Simulation summary

With r2SCAN meta-GGA, we obtain for the (10-10) La3Mg3Ni2Zn surface (space group #189) (no spin) a surface energy γ of 0.9 J/m².

With r2SCAN meta-GGA, we obtain for CuGa6Ir3 (space group #156) a formation energy from the elements of -0.4 eV atom⁻¹.

Calculations on Ge2V2O7 (space group C2/c) with r2SCAN+U yield a bulk elastic modulus of 100 GPa.

Calculations on BaCo2Si2 (space group #139) with r2SCAN meta-GGA yield a formation energy from the elements of -0.4 eV atom⁻¹.

Calculations on O6PbSnTi (space group #29) with r2SCAN+rVV10 yield a magnetization M of 0.0 μ_B/atom.

Calculations on CaCl4Na2 (space group #55) with r2SCAN+U, scaled to measurement yield a Mn²⁺ emission energy (r2SCAN+U) of 2.03 eV.

Calculations on the (100) Co2Si2Zr surface (space group #57) with r2SCAN meta-GGA yield a surface energy γ of 1.8 J/m².

With r2SCAN+rVV10, we obtain for HfCl2 (space group P63/mmc) a modulus of elasticity in shear of 27 GPa and an elastic modulus (E) of 68 GPa.

Calculations on CoLaSn2 (space group #63) with r2SCAN meta-GGA yield a calculated density of 7.57 g/cm^3, an energy above the convex hull of competing phases of 25 meV/atom, a cohesive energy per atom of 4.31 eV atom⁻¹ and a density of states at the Fermi level of 0.23 per eV per atom.

Calculations on the (001) Br3Cs2Cu2I3Mg surface (space group #11) with r2SCAN+rVV10 yield a surface energy γ of 0.2 J/m².

Calculations on S13Ta7Te (space group #146) with r2SCAN+rVV10 yield a V/N of 20 Å³ per atom.

Calculations on rock-salt SnAs (space group Fm-3m) with r2SCAN+rVV10 yield a calculated bandgap energy of 0.0 eV.